DFT results

Ni6RhPt5 intermetallic (Immm); r2SCAN; electrons per atom (filled shells, Ni 3d) 8.7; band centre from the Fermi level (filled shells, Ni 3d) -2.07 eV; electrons per atom (filled shells, Rh 4d) 8.3; band centre from the Fermi level (filled shells, Rh 4d) -2.84 eV; electrons per atom (filled shells, Pt 5d) 9.0; band centre from the Fermi level (filled shells, Pt 5d) -3.71 eV
CeP2O6F2 (P-3m1); r2SCAN+rVV10; electrons per atom (filled shells, Ce 5d) 1.4; band centre from the valence band top (filled shells, Ce 5d) -3.75 eV; electrons per atom (filled shells, Ce 4f) 0.8; band centre from the valence band top (filled shells, Ce 4f) -2.00 eV; electrons per atom (filled shells, P 3p) 1.0; band centre from the valence band top (filled shells, P 3p) -4.97 eV
Li3Pb2PaSe6 (C2/m); r2SCAN+rVV10; electrons per atom (filled shells, Se 4p) 4.6; band centre from the valence band top (filled shells, Se 4p) -2.13 eV
Rb3OsO5 (rubidium osmium oxide) (Cmcm); r2SCAN; electrons per atom (filled shells, Rb 4p) 6.0; band centre from the valence band top (filled shells, Rb 4p) -11.16 eV; electrons per atom (filled shells, Os 5d) 4.9; band centre from the valence band top (filled shells, Os 5d) -6.75 eV; electrons per atom (filled shells, O 2p) 4.9; band centre from the valence band top (filled shells, O 2p) -3.86 eV
Ba2ScTcO6 (barium scandium technetium oxide) (C2/m); r2SCAN; electrons per atom (filled shells, Ba 5p) 5.9; band centre from the Fermi level (filled shells, Ba 5p) -12.22 eV; electrons per atom (filled shells, Sc 3d) 1.3; band centre from the Fermi level (filled shells, Sc 3d) -3.87 eV; electrons per atom (filled shells, Tc 4d) 4.5; band centre from the Fermi level (filled shells, Tc 4d) -4.53 eV
RuPt3 intermetallic (P4/mmm); r2SCAN; electrons per atom (filled shells, Ru 4d) 7.1; band centre from the Fermi level (filled shells, Ru 4d) -3.23 eV; electrons per atom (filled shells, Pt 5d) 8.9; band centre from the Fermi level (filled shells, Pt 5d) -3.76 eV
MgAl2(AsO4)2(OH)2·8H2O (P-1); r2SCAN; electrons per atom (filled shells, Al 3p) 0.7; band centre from the valence band top (filled shells, Al 3p) -4.18 eV; electrons per atom (filled shells, H 1s) 0.4; band centre from the valence band top (filled shells, H 1s) -6.48 eV; electrons per atom (filled shells, As 4s) 0.5; band centre from the valence band top (filled shells, As 4s) -8.33 eV
Ta2V4Ga3C3 (tantalum vanadium gallium carbide) (C2/c); r2SCAN; electrons per atom (filled shells, Ta 5d) 3.9; band centre from the Fermi level (filled shells, Ta 5d) -3.61 eV; electrons per atom (filled shells, V 3d) 3.9; band centre from the Fermi level (filled shells, V 3d) -2.66 eV; electrons per atom (filled shells, Ga 4s) 1.1; band centre from the Fermi level (filled shells, Ga 4s) -6.92 eV